{"formula": "WPd3", "sg": "P63/mmc", "xc": "HSE", "compression modulus [GPa]": 244}
{"formula": "tetragonal Au1 Ta4", "sg": "No. 87", "xc": "HSE", "compression modulus [GPa]": 204}
{"formula": "hexagonal Li1 Lu1 Zn1", "sg": "No. 189", "xc": "SevenNet-l3i5 (machine-learned potential)", "compression modulus [GPa]": 51}
{"formula": "tetragonal B2 N1 P1", "sg": "No. 115", "xc": "PET-OMAD-S (machine-learned potential)", "compression modulus [GPa]": 223}
{"formula": "Ti2Ru6B", "sg": "Fm-3m", "xc": "SevenNet-0 (machine-learned potential)", "compression modulus [GPa]": 237}
{"formula": "cubic Ba1 Cd1 Pt4", "sg": "No. 216", "xc": "HSE", "compression modulus [GPa]": 136}
{"formula": "Cu2HfAs2", "sg": "P-3m1", "xc": "GGA-PBEsol", "compression modulus [GPa]": 127}
{"formula": "orthorhombic O2 Rb2 Zn1", "sg": "No. 72", "xc": "SevenNet-0 (machine-learned potential)", "compression modulus [GPa]": 31}
{"formula": "cubic Au1 O6 Sr2 Y1", "sg": "No. 225", "xc": "MACE-MPA-0 (machine-learned potential)", "compression modulus [GPa]": 133}
{"formula": "orthorhombic N4 Sc1 V3", "sg": "No. 65", "xc": "PET-OMat-S (machine-learned potential)", "compression modulus [GPa]": 274}
{"formula": "tetragonal Ag1 Al6 Cu1", "sg": "No. 123", "xc": "MACE-MPA-0 (machine-learned potential)", "compression modulus [GPa]": 85}
{"formula": "tetragonal Ba1 Ca1 Sr2 Zn1", "sg": "No. 123", "xc": "GGA-PBEsol", "compression modulus [GPa]": 17}
{"formula": "AlB3P4", "sg": "Cm", "xc": "GGA-PBEsol", "compression modulus [GPa]": 133}
{"formula": "Br2ICl", "sg": "C2/m", "xc": "HSE06+D3(BJ)", "remark": "doubtful: it relaxed to a cell whose proportions differ from the given one's by over 8%", "compression modulus [GPa]": 11}
{"formula": "La2PAs", "sg": "R-3m", "xc": "r²SCAN", "compression modulus [GPa]": 73}
{"formula": "monoclinic Cs1 Se4 Te1 Tl1", "sg": "No. 8", "xc": "MACE-MPA-0 (machine-learned potential)", "compression modulus [GPa]": 11}
{"formula": "orthorhombic ordered Cs₀.₅K₀.₅S", "sg": "No. 44", "xc": "GGA-PBEsol", "compression modulus [GPa]": 14}
{"formula": "tetragonal Ag1 As1 Li2 S4", "sg": "No. 121", "xc": "PET-OMat-S (machine-learned potential)", "compression modulus [GPa]": 36}
{"formula": "Ta4As5P3", "sg": "P1", "xc": "r²SCAN", "compression modulus [GPa]": 154}
{"formula": "tetragonal ordered GaP₀.₂Sb₀.₈", "sg": "No. 82", "xc": "PET-OMat-S+D3(BJ) (machine-learned potential)", "compression modulus [GPa]": 55}
{"formula": "rhombohedral Ga2 Hg1 Se2", "sg": "No. 166", "xc": "PET-OMat-S (machine-learned potential)", "remark": "doubtful: it relaxed to a cell whose proportions differ from the given one's by over 8%", "compression modulus [GPa]": 11}
{"formula": "monoclinic Ac1 Rb2 Te4 Y1", "sg": "No. 10", "xc": "SevenNet-l3i5 (machine-learned potential)", "compression modulus [GPa]": 22}
{"formula": "trigonal H2 S1 Sc2 Se1", "sg": "No. 164", "xc": "GGA-PBEsol", "compression modulus [GPa]": 106}
{"formula": "orthorhombic Br1 H4 K5", "sg": "No. 71", "xc": "GGA-PBEsol", "compression modulus [GPa]": 14}
{"formula": "ZrWMoN2", "sg": "Cc", "xc": "MACE-MPA-0 (machine-learned potential)", "compression modulus [GPa]": 235}
{"formula": "CaZn2Ag2", "sg": "I4/mmm", "xc": "PET-OMat-S (machine-learned potential)", "compression modulus [GPa]": 50}
{"formula": "rhombohedral B1 Br1 Cd2 Cl1 O3 Rb1", "sg": "No. 146", "xc": "HISS", "compression modulus [GPa]": 25}
{"formula": "Ba2MgS3", "sg": "Immm", "xc": "PET-OMAD-S (machine-learned potential)", "compression modulus [GPa]": 48}
{"formula": "monoclinic ordered Sc₀.₅In₀.₅N", "sg": "No. 12", "xc": "MACE-MPA-0 (machine-learned potential)", "compression modulus [GPa]": 172}
{"formula": "tetragonal Al1 As4 B1 Ga2", "sg": "No. 111", "xc": "DFT-LDA", "compression modulus [GPa]": 88}
{"formula": "rhombohedral C4 Mo1 Ti2 V1", "sg": "No. 160", "xc": "SevenNet-l3i5 (machine-learned potential)", "compression modulus [GPa]": 272}
{"formula": "Mg4Ag3Ga", "sg": "P4/mmm", "xc": "SevenNet-l3i5 (machine-learned potential)", "compression modulus [GPa]": 57}